{"formula": "amorphous Al2O3 with 7.2 OH per nm²", "case": "reaction MoF6 → MoF5* + F* at a full inhibitor layer of bis(dimethylamino)dimethylsilane (bound by SiMe2(NMe2)2 + H* → SiC4H12N* + C2H7N; 1.8 per nm²), 1.11 nm² cell, gas at 10 Pa", "xc": "transition-state theory on rev-vdW-DF2//r2SCAN+rVV10", "remark": "not checked against measurements; from a constrained structure, not a true saddle; in the adsorbed product the ligand only bridges to the surface; one patch of a glass that a learned potential made; other bonds change too; the slab has a lower form; the top may be a constrained point on the way into the layer; with estimated vibrations", "common logarithm of the net per-site reaction rate in s⁻¹ at 250 °C, competition from other reactions ignored": 1.1, "common logarithm of the net per-site reaction rate in s⁻¹ at 400 °C, competition from other reactions ignored": 0.5, "common logarithm of the net per-site reaction rate in s⁻¹ at 550 °C, competition from other reactions ignored": -1.7}
{"formula": "TiN(111) ending in a complete oxygen layer at the would-be nitrogen sites, with every third O atom bonded to H", "case": "reaction O-H* + Hf(NMe2)4 → O-Hf(NMe2)3* + HNMe2 (Hf(NMe2)4 = tetrakis(dimethylamido)hafnium) at a full inhibitor layer of trimethoxy(propyl)silane (bound by Si(nPr)(OMe)3 + H* → SiC5H13O2* + CH4O; 1.8 per nm²), 1.62 nm² cell, gas at 10 Pa", "xc": "transition-state theory on r2SCAN+rVV10", "remark": "not checked against measurements; a surface atom is drawn up, over an unknown barrier; an unconfirmed saddle; the separated products may be too high; with estimated vibrations", "common logarithm of the net per-site reaction rate in s⁻¹ at 150 °C, competition from other reactions ignored": -25.1, "common logarithm of the net per-site reaction rate in s⁻¹ at 250 °C, competition from other reactions ignored": -21.3, "common logarithm of the net per-site reaction rate in s⁻¹ at 350 °C, competition from other reactions ignored": -18.7}
{"formula": "non-crystalline Si₃N₄ with 4.3 surface NH₂ and 4.3 surface NH per square nanometer", "case": "reaction SiH2I2 → SiH2I* + I*, 1.16 nm² cell, gas at 10 Pa", "xc": "transition-state theory on rev-vdW-DF2//r2SCAN+rVV10", "remark": "this method missed its lab check on sticking probabilities; its edge-sharing tetrahedra may be unusually reactive; one patch of a glass that a learned potential made; the adsorbed molecule has a nearly broken bond; the product can fall back, so it assumes a further step that takes 1 s; the slab has a lower form; with estimated vibrations", "common logarithm of the net per-site reaction rate in s⁻¹ at 150 °C, competition from other reactions ignored": -5.4, "common logarithm of the net per-site reaction rate in s⁻¹ at 250 °C, competition from other reactions ignored": -7.3, "common logarithm of the net per-site reaction rate in s⁻¹ at 350 °C, competition from other reactions ignored": -8.5, "common logarithm of the net per-site reaction rate in s⁻¹ at 450 °C, competition from other reactions ignored": -9.5}
{"formula": "methylated amorphous SiO₂ as a model for SiOCH, with 2.8 Si–CH₃ nm⁻² and 1.4 OH nm⁻²", "case": "reaction [C4H6O2]H* + RuO4 → [C4H6O2]ORuO2(OH)* at a full inhibitor layer of butanoic acid (bound by nPrCOOH + OH* → C4H7O2* + H2O; 0.7 per nm²), 1.45 nm² cell, gas at 10 Pa", "xc": "transition-state theory on r2SCAN+rVV10", "remark": "not checked against measurements; one patch of a glass that a learned potential made; the product can fall back, so it assumes a further step that takes 1 s; the slab may have a lower form; with estimated vibrations", "common logarithm of the net per-site reaction rate in s⁻¹ at 150 °C, competition from other reactions ignored": -5.4, "common logarithm of the net per-site reaction rate in s⁻¹ at 250 °C, competition from other reactions ignored": -4.4, "common logarithm of the net per-site reaction rate in s⁻¹ at 350 °C, competition from other reactions ignored": -5.4}
{"formula": "bare W(110)", "case": "reaction Mo(MeCp)(CO)2(NO) → Mo(MeCp)(CO)(NO)* + CO* (Mo(MeCp)(CO)2(NO) = dicarbonyl(methylcyclopentadienyl)(nitrosyl)molybdenum) at a full inhibitor layer of acetic acid (bound by AcOH → C2H3O2* + ½ H2; 7.4 per nm²), 1.48 nm² cell, gas at 10 Pa", "xc": "transition-state theory on rev-vdW-DF2//r2SCAN+rVV10", "remark": "not checked against measurements; a product has no bond to the surface, and might desorb; the inhibitors move aside, over an unknown barrier; the product can fall back, so it assumes a further step that takes 1 s; with estimated vibrations", "common logarithm of the net per-site reaction rate in s⁻¹ at 150 °C, competition from other reactions ignored": -35.0, "common logarithm of the net per-site reaction rate in s⁻¹ at 250 °C, competition from other reactions ignored": -31.8, "common logarithm of the net per-site reaction rate in s⁻¹ at 350 °C, competition from other reactions ignored": -29.6}
{"formula": "amorphous WO₃ with an OH density of 4.1 nm⁻², as a model of native W oxide", "case": "reaction C2H5O* → C2H4O + H* at a full inhibitor layer of ethanol (bound by EtOH + OH* → C2H5O* + H2O; 3.4 per nm²), 1.46 nm² cell", "xc": "transition-state theory on optB88-vdW//r2SCAN+rVV10", "remark": "r2SCAN+rVV10 missed its lab check on layers' densities and losses; may be too low, as electrons probably enter the slab's coarsely sampled conduction band; one patch of a glass that a learned potential made; the loss may only thin the layer; with estimated vibrations", "common logarithm of the net per-site reaction rate in s⁻¹ at 150 °C, competition from other reactions ignored": -17.6, "common logarithm of the net per-site reaction rate in s⁻¹ at 250 °C, competition from other reactions ignored": -11.0, "common logarithm of the net per-site reaction rate in s⁻¹ at 350 °C, competition from other reactions ignored": -6.6, "common logarithm of the net per-site reaction rate in s⁻¹ at 450 °C, competition from other reactions ignored": -3.4}
{"formula": "clean Cu(111)", "case": "reaction Hf(NO3)4 → HfN4O12* (with its ring open) at a full inhibitor layer of acetic acid (bound by AcOH → C2H3O2* + ½ H2; 6.7 per nm²), 1.48 nm² cell, gas at 10 Pa", "xc": "transition-state theory on r2SCAN+rVV10", "remark": "not checked against measurements; an unconfirmed saddle; the inhibitors move aside, over an unknown barrier; the product can fall back, so it assumes a further step that takes 1 s; with estimated vibrations", "common logarithm of the net per-site reaction rate in s⁻¹ at 150 °C, competition from other reactions ignored": -2.1, "common logarithm of the net per-site reaction rate in s⁻¹ at 250 °C, competition from other reactions ignored": -2.5, "common logarithm of the net per-site reaction rate in s⁻¹ at 350 °C, competition from other reactions ignored": -4.2}
{"formula": "a-HfO₂ slab with 6.7 surface OH per nm²", "case": "reaction O-H* + Ru(EtCp)2 → O-Ru(EtCp)* + EtCpH (Ru(EtCp)2 = bis(ethylcyclopentadienyl)ruthenium) at a full inhibitor layer of ethanol (bound by EtOH + OH* → C2H5O* + H2O; 5.9 per nm²), less one molecule per cell,, 1.19 nm² cell, gas at 10 Pa", "xc": "transition-state theory on optB88-vdW//r2SCAN+rVV10", "remark": "not checked against measurements; an unconfirmed saddle; one patch of a glass that a learned potential made; with estimated vibrations", "common logarithm of the net per-site reaction rate in s⁻¹ at 150 °C, competition from other reactions ignored": -22.9, "common logarithm of the net per-site reaction rate in s⁻¹ at 250 °C, competition from other reactions ignored": -17.8, "common logarithm of the net per-site reaction rate in s⁻¹ at 350 °C, competition from other reactions ignored": -14.4}
{"formula": "bare Ru(0001)", "case": "reaction [C5H6O2]H* + Ru(EtCp)(dmpd) → [C5H6O2]Ru(EtCp)* + Hdmpd (Ru(EtCp)(dmpd) = (2,4-dimethylpentadienyl)(ethylcyclopentadienyl)ruthenium) at a full inhibitor layer of acetylacetone (enol) (bound by Hacac → C5H7O2* + ½ H2; 2.5 per nm²), less one molecule per cell,, 1.57 nm² cell, gas at 10 Pa", "xc": "transition-state theory on rev-vdW-DF2//r2SCAN+rVV10", "remark": "not checked against measurements; the product can fall back, so it assumes a further step that takes 1 s; with estimated vibrations", "common logarithm of the net per-site reaction rate in s⁻¹ at 150 °C, competition from other reactions ignored": -19.1, "common logarithm of the net per-site reaction rate in s⁻¹ at 250 °C, competition from other reactions ignored": -17.4, "common logarithm of the net per-site reaction rate in s⁻¹ at 350 °C, competition from other reactions ignored": -14.6}
{"formula": "clean Mo(110)", "case": "reaction MoO2Cl2 → MoO2Cl2* (between the inhibitors) at a full inhibitor layer of C6H6 (bound by C6H6 → C6H5* + ½ H2; 2.6 per nm²), 1.54 nm² cell, gas at 10 Pa", "xc": "transition-state theory on rev-vdW-DF2//r2SCAN+rVV10", "remark": "not checked against measurements; from a constrained structure, not a true saddle; the inhibitors move aside, over an unknown barrier; the product can fall back, so it assumes a further step that takes 1 s; the top may be a constrained point on the way into the layer; with estimated vibrations", "common logarithm of the net per-site reaction rate in s⁻¹ at 250 °C, competition from other reactions ignored": 2.0, "common logarithm of the net per-site reaction rate in s⁻¹ at 400 °C, competition from other reactions ignored": -1.6, "common logarithm of the net per-site reaction rate in s⁻¹ at 550 °C, competition from other reactions ignored": -3.9}
{"formula": "bare Si₀.₅Ge₀.₅(100) in the p(2×2) buckled-dimer reconstruction", "case": "reaction PCl3 → PCl2* + Cl*, 1.22 nm² cell, gas at 10 Pa", "xc": "transition-state theory on rev-vdW-DF2//r2SCAN+rVV10", "remark": "this method missed its lab check on sticking probabilities; an upper limit; no saddle was found; one random arrangement of the alloy", "common logarithm of the net per-site reaction rate in s⁻¹ at 150 °C, competition from other reactions ignored": 4.3, "common logarithm of the net per-site reaction rate in s⁻¹ at 250 °C, competition from other reactions ignored": 4.3, "common logarithm of the net per-site reaction rate in s⁻¹ at 350 °C, competition from other reactions ignored": 4.3, "common logarithm of the net per-site reaction rate in s⁻¹ at 450 °C, competition from other reactions ignored": 4.1}
{"formula": "disordered RuO2 layer on Ru(0001), with 3.8 OH per nm² (a model of ruthenium's native oxide)", "case": "reaction O-H* + HfCl4 → O-HfCl3* + HCl, 1.57 nm² cell, gas at 10 Pa", "xc": "transition-state theory on optB88-vdW//r2SCAN+rVV10", "remark": "r2SCAN+rVV10 missed its lab check on sticking probabilities; a structure isn't fully relaxed; includes a change of the surface's moments; its electronic state is in doubt; one patch of a glass that a learned potential made; with estimated vibrations", "common logarithm of the net per-site reaction rate in s⁻¹ at 150 °C, competition from other reactions ignored": 0.0, "common logarithm of the net per-site reaction rate in s⁻¹ at 250 °C, competition from other reactions ignored": 2.3, "common logarithm of the net per-site reaction rate in s⁻¹ at 350 °C, competition from other reactions ignored": 3.6, "common logarithm of the net per-site reaction rate in s⁻¹ at 450 °C, competition from other reactions ignored": 3.8}
{"formula": "clean (110) surface of NiAl", "case": "reaction HfCl4 → HfCl3* + Cl* at a full inhibitor layer of aniline (bound by aniline → C6H6N* + ½ H2; 4.3 per nm²), less one molecule per cell,, 0.92 nm² cell, gas at 10 Pa", "xc": "transition-state theory on optB88-vdW//r2SCAN+rVV10", "remark": "not checked against measurements; from a constrained structure, not a true saddle; the product can fall back, so it assumes a further step that takes 1 s; the top may be a constrained point on the way into the layer; with estimated vibrations", "common logarithm of the net per-site reaction rate in s⁻¹ at 150 °C, competition from other reactions ignored": -6.6, "common logarithm of the net per-site reaction rate in s⁻¹ at 250 °C, competition from other reactions ignored": -7.7, "common logarithm of the net per-site reaction rate in s⁻¹ at 350 °C, competition from other reactions ignored": -8.5}
{"formula": "H-capped silicon (100)-(2×1) surface, one H on each atom of the dimers", "case": "reaction Si-H* + Ru(EtCp)(dmpd) → Si-Ru(EtCp)* + Hdmpd (Ru(EtCp)(dmpd) = (2,4-dimethylpentadienyl)(ethylcyclopentadienyl)ruthenium), 1.18 nm² cell, gas at 10 Pa", "xc": "transition-state theory on r2SCAN+rVV10", "remark": "this method missed its lab check on sticking probabilities; crowded by its periodic images", "common logarithm of the net per-site reaction rate in s⁻¹ at 150 °C, competition from other reactions ignored": -12.8, "common logarithm of the net per-site reaction rate in s⁻¹ at 250 °C, competition from other reactions ignored": -10.5, "common logarithm of the net per-site reaction rate in s⁻¹ at 350 °C, competition from other reactions ignored": -8.9, "common logarithm of the net per-site reaction rate in s⁻¹ at 450 °C, competition from other reactions ignored": -7.7}
{"formula": "AlN(0001) with 3/4 ML NH₂ and 1/4 ML NH₃ on the top-layer Al atoms", "case": "reaction N-H* + Ru(tmm)(CO)3 → N-Ru(CO)3(tmm·H)* (with one of the surface's NH2 pulled off it and onto the Ru in the product's settled form, so that the unit has no bond to the surface; Ru(tmm)(CO)3 = tricarbonyl(trimethylenemethane)ruthenium), 1.00 nm² cell, gas at 10 Pa", "xc": "transition-state theory on rev-vdW-DF2//r2SCAN+rVV10", "remark": "this method missed its lab check on sticking probabilities; a lower path may exist; a product has no bond to the surface, and might desorb; other bonds change too; the polar slab has an unscreened field; the product can fall back, so it assumes a further step that takes 1 s; with estimated vibrations", "common logarithm of the net per-site reaction rate in s⁻¹ at 150 °C, competition from other reactions ignored": -30.0, "common logarithm of the net per-site reaction rate in s⁻¹ at 250 °C, competition from other reactions ignored": -26.7, "common logarithm of the net per-site reaction rate in s⁻¹ at 350 °C, competition from other reactions ignored": -24.4, "common logarithm of the net per-site reaction rate in s⁻¹ at 450 °C, competition from other reactions ignored": -22.8}
{"formula": "a-Ta₂O₅ slab with 4.7 surface OH per nm²", "case": "reaction Ru(tmm)(CO)3 → Ru(tmm)(CO)2* + CO (Ru(tmm)(CO)3 = tricarbonyl(trimethylenemethane)ruthenium) at a full inhibitor layer of acetylacetone (enol) (bound by Hacac + OH* → C5H7O2* + H2O; 3.1 per nm²), less one molecule per cell,, 1.27 nm² cell, gas at 10 Pa", "xc": "transition-state theory on rev-vdW-DF2//r2SCAN+rVV10", "remark": "not checked against measurements; an unconfirmed saddle; one patch of a glass that a learned potential made; the slab has a lower form; with estimated vibrations", "common logarithm of the net per-site reaction rate in s⁻¹ at 150 °C, competition from other reactions ignored": -11.0, "common logarithm of the net per-site reaction rate in s⁻¹ at 250 °C, competition from other reactions ignored": -8.8, "common logarithm of the net per-site reaction rate in s⁻¹ at 350 °C, competition from other reactions ignored": -7.3}